First-principles data

Task: estimate the transition-state theory on r2SCAN+rVV10 result for the reaction [C2H3O2]* + Zr(NMe2)4 → NMe2* + [C2H3O2]Zr(NMe2)3 (Zr(NMe2)4 = tetrakis(dimethylamido)zirconium) at a full inhibitor layer of acetic acid (bound by AcOH + OH* → C2H3O2* + H2O; 3.4 per nm²) on amorphous SiO$_{2}$ film surface with an areal OH density of 4.1/nm² (1.45 nm² surface unit cell, gas-phase pressure of 10 Pa) (remark: not checked against measurements; from a constrained structure, not a true saddle; one patch of a glass that a learned potential made; the slab has a lower form; with estimated vibrations).
Answer: Arrhenius activation energy of the reaction from the adsorbed state (250 °C) 0.31 eV, log10 of the prefactor of the reaction from the adsorbed state in s⁻¹ (250 °C) 13.1, log10 of the rate constant of the reaction from the adsorbed state in s⁻¹ (250 °C) 10.1, log10 of the reverse rate constant in s⁻¹ (250 °C) 5.3 and log10 of the reaction probability per collision (250 °C) -2.8